DFT results

With ωB97M-V//ωB97X-D3(BJ), we obtain for the gas-phase ion-pair formation e⁻ + GeH2(thf) → GeH(thf)⁺ + H⁻ + e⁻ (thf: tetrahydrofuran) (remark: not checked against measurements) a thermochemical threshold energy at 0 K of 8.00 eV. With PBEsol (partly with r2SCAN force constants) + T-matrix and Boltzmann transport, we obtain for Sn_Ge in argutite (germania) (neutral, 1e20 defects/cm³) (remark: the same calculation in r2SCAN missed its lab check) a lattice thermal conductivity at 300 K (perpendicular to c) of 32.2 W/(m K) and a lattice thermal conductivity at 300 K (along c) of 52.8 W/(m K). Calculations on an O atom (bonded to 1 In, 1 Ga and 1 Zn; 3.02 Å from the defect) at an O vacancy holding one H (charge -1; as H on metal; the missing O was bonded to 1 Ga and 2 Zn; nearest metals Zn at 1.8 Å, Zn at 2.5 Å, Ga at 2.7 Å, Zn at 3.4 Å and Ga at 3.8 Å) in a-InGaZnO₄ (low density, 5.53 g/cc) with r2SCAN meta-GGA (remark: not checked against measurements; a learned potential made the glass; metals trap two of the electrons, and in HSE06 such forms are almost never as stable as charge +1; without the cell's charged background, about 0.2 eV higher per unit of positive charge; with the core hole its sign may differ) yield an initial-state O 1s binding-energy shift (relative to its element's mean in the defect-free film) of -0.27 eV and an initial-state O 1s binding-energy shift (relative to the same atom without the defect) of -0.02 eV. With LAK on r2SCAN geometries, we obtain for an O atom (neighbours Zn at 1.92 Å (which has 4 O), In at 2.06 Å (4 O), In at 2.16 Å (6 O), Zn at 2.22 Å (5 O); 2.39 Å from the defect) at interstitial H (charge 0; as H on metal; nearest metals Zn at 1.7 Å, In at 2.0 Å, Zn at 2.3 Å, In at 2.8 Å and In at 2.9 Å) in a-In-Zn-O (cation ratio In:Zn = 1:2) (remark: a learned potential made the glass; the structure isn't a minimum in HSE06; this form is never the stable one in HSE06) an isotropic ¹⁷O hyperfine coupling of -25.6 MHz, a principal ¹⁷O hyperfine value (smallest in size) of -7.2 MHz, a principal ¹⁷O hyperfine value (middle in size) of -7.3 MHz and a principal ¹⁷O hyperfine value (largest in size) of -62.2 MHz. Calculations on an O atom (bonded to 1 Ga and 3 Zn; 3.85 Å from the defect) at interstitial H (charge +1; as a hydroxyl; nearest metals Ga at 2.3 Å, Zn at 2.4 Å, Ga at 3.3 Å, Zn at 3.3 Å and Zn at 3.4 Å) in amorphous InGaZnO_x (In/Ga/Zn molar ratio 1/3/2) with r2SCAN meta-GGA (remark: not checked against measurements; a learned potential made the glass; without the cell's charged background, about 0.2 eV higher per unit of positive charge; with the core hole its sign may differ) yield an initial-state O 1s binding-energy shift (relative to its element's mean in the defect-free film) of 0.62 eV and an initial-state O 1s binding-energy shift (relative to the same atom without the defect) of 0.08 eV. With transition-state theory on HSE06-D3(BJ)//r2SCAN+rVV10, we obtain for aniline adsorbed on H/Si(100)-(2×1) at one H per dimer atom (1.18 nm² cell, gas at 10 Pa) (remark: not checked against measurements) a log10 of the equilibrium fractional coverage by the intact molecule, ignoring reactions (250 °C) of -8.2. Calculations on B on C's site next to O on C's site in 4H-SiC [P63mc] (4H polytype, charge 0, spin 1/2, on the hexagonal site of C and the quasi-cubic site of C, about Cs symmetry, nucleus: Si with 4 C at 1.88 to 1.89 Å, 2.91 Å from the atom with the most spin) with DD-PBE0 on HSE06 geometries yield a net spin on the atom (in its Voronoi cell) of 0.030 electrons. With r2SCAN ΔSCF on r2SCAN+rVV10 geometries, we obtain for a Hf atom (in HHfI2S; bonded to S and 2 I, and to 2 O of the surface) of the adsorbed product of the step O-HfI3* + H2S → O-HfI2(SH)* + HI (earlier: HfI4 binds at O-H and loses I as HI) on (101) surface of α-cristobalite SiO₂ with a single-silanol density of 4.9 nm⁻² (coverage 0.61 per nm²) (remark: not checked against measurements; the product may have lower forms; less sure for a transition metal in a compound) a core-level Hf 4f7/2 binding-energy shift (relative to Hf bonded to 4 I in gaseous HfI4) of -0.56 eV, an initial-state part of the Hf 4f7/2 shift (relative to Hf bonded to 4 I in gaseous HfI4) of -0.37 eV and a final-state (screening) part of the Hf 4f7/2 shift (relative to Hf bonded to 4 I in gaseous HfI4) of -0.19 eV.